Computed values

Si(100)-(2×1), with one Cl on each dimer atom, etch step (*Si)2(*SiCl)Si• + CHF3(g) → (*Si)2(*SiCl)SiF + CHF2(g) (the dangling bond taking F from CHF3), 1.18 nm² cell by r²SCAN+rVV10 (remark: this method missed its lab check on barriers; semilocal DFT tends to lower or remove radicals' barriers) => activation energy E_a with respect to the adsorbed reactant state 0.91 eV, barrier height relative to the separated reactants 0.71 eV, reverse activation barrier with respect to the adsorbed final state 1.18 eV, overall activation energy (maximum energy rise from any state to any later state, desorption included) 0.91 eV
amorphous SiO2 with 4.1 OH per nm², etch step (*O)2SiF2 + H2O(g) → (*O)SiF2(OH) + *OH (H2O breaking the Si-O back bond; once the site has reacted with 1 HF), at a site where one Si atom starts bonded to F at 1.57, F at 1.57, O at 1.61, O at 1.61 Å, 1.45 nm² cell by ωB97M-V//r²SCAN+rVV10 (remark: r2SCAN+rVV10 missed its lab check on barriers; a higher saddle may lie on the way; one patch of a glass that a learned potential made; one site of one small amorphous model; the surface is metastable, as it has a lower form) => energy barrier from the adsorbed state 1.65 eV, TS energy relative to separated reactants 0.92 eV, E_b,rev 1.28 eV